LiAgIn2Se4 in I-4
functional: r2SCAN+rVV10
electron density-of-states effective mass: 0.16 m₀
effective DOS Nc (T = 300 K): 1.6e+18 cm⁻³
energy separation between the two lowest conduction bands: 1.77 eV
mh*: 0.99 m₀
valence-band density-of-states effective mass: 2.1 m₀
effective valence band density of states (300 K): 7.6e+19 cm⁻³

orthorhombic BaMgCdF₆ in Imma, no. 74
functional: r²SCAN
electron density-of-states effective mass: 0.60 m₀
effective DOS Nc (T = 300 K): 1.2e+19 cm⁻³
energy separation between the two lowest conduction bands: 2.43 eV
mh*: 5.1 m₀
valence-band density-of-states effective mass: 13 m₀
effective valence band density of states (300 K): 1.2e+21 cm⁻³

trigonal RbCaNpBr₆ in P-31c, no. 163
functional: r2SCAN+rVV10
electron density-of-states effective mass: 16 m₀
effective DOS Nc (T = 300 K): 1.7e+21 cm⁻³
energy separation to the next conduction band of the same spin: 0.00 eV
E_CBM(opposite spin) − E_CBM: 0.78 eV
valence-band density-of-states effective mass: 10 m₀
effective valence band density of states (300 K): 8.1e+20 cm⁻³

hexagonal GaAmO₃ in P6₃/mmc, no. 194
functional: r²SCAN
electron density-of-states effective mass: 0.42 m₀
effective DOS Nc (T = 300 K): 6.9e+18 cm⁻³
energy separation to the next conduction band of the same spin: 0.05 eV
mh*: 3.3 m₀
valence-band density-of-states effective mass: 11 m₀
effective valence band density of states (300 K): 9.7e+20 cm⁻³

trigonal Ba₃SrTa₂O₉ in P-3m1, no. 164
functional: r²SCAN
electron density-of-states effective mass: 2.0 m₀
effective DOS Nc (T = 300 K): 7.2e+19 cm⁻³
energy separation between the two lowest conduction bands: 0.02 eV
mh*: 2.9 m₀
valence-band density-of-states effective mass: 8.8 m₀
effective valence band density of states (300 K): 6.5e+20 cm⁻³

RbNa2MnCl6 in P1
functional: r2SCAN+U+rVV10
electron density-of-states effective mass: 5.8 m₀
effective DOS Nc (T = 300 K): 3.5e+20 cm⁻³
energy separation to the next conduction band of the same spin: 4.76 eV
E_CBM(opposite spin) − E_CBM: 2.74 eV
mh*: 11 m₀
valence-band density-of-states effective mass: 5.4 m₀

tetragonal Cs₂YbCl₄ in I4/mmm, no. 139
functional: r2SCAN+rVV10
electron density-of-states effective mass: 0.43 m₀
effective DOS Nc (T = 300 K): 7e+18 cm⁻³
energy separation between the two lowest conduction bands: 0.35 eV
valence-band density-of-states effective mass: 36 m₀
effective valence band density of states (300 K): 5.4e+21 cm⁻³
energy spacing of the two uppermost valence bands: 0.00 eV

orthorhombic C₂H₆N₂O in P2₁2₁2₁, no. 19
functional: r2SCAN+rVV10
electron density-of-states effective mass: 20 m₀
effective DOS Nc (T = 300 K): 2.2e+21 cm⁻³
energy separation between the two lowest conduction bands: 0.00 eV
mh*: 13 m₀
valence-band density-of-states effective mass: 17 m₀
effective valence band density of states (300 K): 1.8e+21 cm⁻³

monoclinic Zn₂NiV₃O₈ in C2, no. 5
functional: r2SCAN+U
electron density-of-states effective mass: 20 m₀
effective DOS Nc (T = 300 K): 2.3e+21 cm⁻³
energy separation to the next conduction band of the same spin: 0.02 eV
mh*: 3.0 m₀
valence-band density-of-states effective mass: 3.1 m₀
effective valence band density of states (300 K): 1.4e+20 cm⁻³

monoclinic Ba₃YMo₂O₉ in Cm, no. 8
functional: r2SCAN+U
electron density-of-states effective mass: 5.3 m₀
effective DOS Nc (T = 300 K): 3.1e+20 cm⁻³
energy separation to the next conduction band of the same spin: 0.02 eV
mh*: 1.9 m₀
valence-band density-of-states effective mass: 3.8 m₀
effective valence band density of states (300 K): 1.9e+20 cm⁻³

hexagonal KLiZnH₄ in P6₃, no. 173
functional: r²SCAN
electron density-of-states effective mass: 5.2 m₀
effective DOS Nc (T = 300 K): 2.9e+20 cm⁻³
energy separation between the two lowest conduction bands: 0.31 eV
mh*: 2.5 m₀
valence-band density-of-states effective mass: 5.0 m₀
effective valence band density of states (300 K): 2.8e+20 cm⁻³

triclinic CaBi₆V₄O₂₀ in P-1, no. 2
functional: r²SCAN
electron density-of-states effective mass: 4.3 m₀
effective DOS Nc (T = 300 K): 2.3e+20 cm⁻³
energy separation between the two lowest conduction bands: 0.12 eV
mh*: 3.4 m₀
valence-band density-of-states effective mass: 4.3 m₀
effective valence band density of states (300 K): 2.2e+20 cm⁻³

orthorhombic TlBF₄ in Pnma, no. 62
functional: r²SCAN
electron density-of-states effective mass: 1.2 m₀
effective DOS Nc (T = 300 K): 3.5e+19 cm⁻³
energy separation between the two lowest conduction bands: 0.00 eV
mh*: 4.0 m₀
valence-band density-of-states effective mass: 6.3 m₀
effective valence band density of states (300 K): 4e+20 cm⁻³

Rb3CmF8 in I4/mmm
functional: r²SCAN
electron density-of-states effective mass: 8.2 m₀
effective DOS Nc (T = 300 K): 5.9e+20 cm⁻³
energy separation to the next conduction band of the same spin: 0.72 eV
E_CBM(opposite spin) − E_CBM: 2.51 eV
mh*: 12 m₀
valence-band density-of-states effective mass: 9.4 m₀

monoclinic SrUO₂(TeO₃)₂ in C2/m, no. 12
functional: r2SCAN+rVV10
electron density-of-states effective mass: 34 m₀
effective DOS Nc (T = 300 K): 4.9e+21 cm⁻³
energy separation between the two lowest conduction bands: 0.17 eV
mh*: 2.2 m₀
in-plane hole effective mass: 3.8 m₀
valence-band density-of-states effective mass: 3.3 m₀

monoclinic Cs₂HgPu₃O₁₂ in C2/m, no. 12
functional: r²SCAN
electron density-of-states effective mass: 5.4 m₀
effective DOS Nc (T = 300 K): 3.2e+20 cm⁻³
energy separation to the next conduction band of the same spin: 0.09 eV
E_CBM(opposite spin) − E_CBM: 0.14 eV
mh*: 4.5 m₀
valence-band density-of-states effective mass: 2.7 m₀

Ba2LaGaTe5 in P-1
functional: r2SCAN+rVV10
electron density-of-states effective mass: 0.62 m₀
effective DOS Nc (T = 300 K): 1.2e+19 cm⁻³
energy separation between the two lowest conduction bands: 0.26 eV
mh*: 0.57 m₀
valence-band density-of-states effective mass: 0.72 m₀
effective valence band density of states (300 K): 1.5e+19 cm⁻³

rhombohedral Ag₆SbAsS₆ in R3, no. 146
functional: r²SCAN
electron density-of-states effective mass: 0.95 m₀
effective DOS Nc (T = 300 K): 2.3e+19 cm⁻³
energy separation between the two lowest conduction bands: 0.52 eV
mh*: 0.57 m₀
valence-band density-of-states effective mass: 0.60 m₀
effective valence band density of states (300 K): 1.2e+19 cm⁻³

Na2UBr6 in P-3m1
functional: r2SCAN+U
electron density-of-states effective mass: 12 m₀
effective DOS Nc (T = 300 K): 1e+21 cm⁻³
energy separation to the next conduction band of the same spin: 0.02 eV
E_CBM(opposite spin) − E_CBM: 1.04 eV
mh*: 21 m₀
valence-band density-of-states effective mass: 10 m₀

monoclinic Sm₂Te₄O₁₁ in C2/c, no. 15
functional: r²SCAN
electron density-of-states effective mass: 3.8 m₀
effective DOS Nc (T = 300 K): 1.8e+20 cm⁻³
energy separation between the two lowest conduction bands: 0.01 eV
mh*: 2.1 m₀
valence-band density-of-states effective mass: 2.3 m₀
effective valence band density of states (300 K): 8.9e+19 cm⁻³

K2LaAcS4 in P2/m
functional: r2SCAN+rVV10
electron density-of-states effective mass: 0.97 m₀
effective DOS Nc (T = 300 K): 2.4e+19 cm⁻³
energy separation between the two lowest conduction bands: 0.04 eV
mh*: 2.5 m₀
valence-band density-of-states effective mass: 3.9 m₀
effective valence band density of states (300 K): 1.9e+20 cm⁻³

monoclinic C₅H₆O₂S₃Se in P2₁/c, no. 14
functional: r2SCAN+rVV10
electron density-of-states effective mass: 3.7 m₀
effective DOS Nc (T = 300 K): 1.8e+20 cm⁻³
energy separation between the two lowest conduction bands: 0.03 eV
mh*: 24 m₀
valence-band density-of-states effective mass: 18 m₀
effective valence band density of states (300 K): 1.9e+21 cm⁻³

rhombohedral Tl₂MnGeCl₆ in R-3, no. 148
functional: r2SCAN+U+rVV10
electron density-of-states effective mass: 1.5 m₀
effective DOS Nc (T = 300 K): 4.7e+19 cm⁻³
energy separation to the next conduction band of the same spin: 0.36 eV
mh*: 1.2 m₀
valence-band density-of-states effective mass: 2.0 m₀
effective valence band density of states (300 K): 7.2e+19 cm⁻³

Rb2PbHgO4 in C2
functional: r²SCAN
electron density-of-states effective mass: 0.64 m₀
effective DOS Nc (T = 300 K): 1.3e+19 cm⁻³
energy separation between the two lowest conduction bands: 3.03 eV
mh*: 3.1 m₀
valence-band density-of-states effective mass: 4.5 m₀
effective valence band density of states (300 K): 2.4e+20 cm⁻³